| Crystal | Space group | System | Functional | Remark | Result |
|---|---|---|---|---|---|
| cubic CoSi$_{2}$ (cobalt disilicide) | Fm$\bar{3}$m | $\mathrm{Fe_{i}}$ diffusion | optB86b-vdW on r2SCAN geometries | not checked against measurements | migration energy for three-dimensional diffusion 2.91 eV; formation energy of the highest transition state for Fe migration, referenced to bulk Fe 2.21 eV |
| orthorhombic TiSi$_{2}$ (titanium disilicide) | Fddd | K diffusion by exchange with a vacancy, on Si's site, paired with a vacancy of Si, axes a < b < c | RPBE on r2SCAN geometries | not checked against measurements; activation energies built on it missed their lab check | activation energy for migration in the [1$\bar{1}$0] direction 1.89 eV; upper bound on the migration barrier for three-dimensional diffusion 1.97 eV; highest saddle-point energy for solute jumps, relative to the most stable solute–vacancy pair 1.62 eV |
| CaF2 | Fm-3m | Ge migration by the interstitial mechanism, path: the lowest for long-range travel, charge +2 | PBEsol | depends on the cell's size; not checked against measurements | migration barrier 1.99 eV; pressure derivative of the migration barrier, dE_m/dP 16.9 Å³; dE_m/dε for in-plane biaxial strain, (001) plane (ε > 0 in tension, min. over orientations) -159 meV/%; maximum ∂E$_{m}$/∂ε$_{biax}$ over orientations, (001) plane, tensile strain positive -96 meV/%; min. dE_m/dε over orientations (uniaxial stress ∥ [110], tensile ε > 0) -107 meV/%; (∂E$_{m}$/∂ε)_max over orientations, uniaxial stress along [110], tension positive 58 meV/% |
| diffusion of the Cu vacancy in bulk θ-CuAl2 | - | - | r2SCAN+rVV10 | the same calculation in r2SCAN missed its lab check | migration energy 0.85 eV |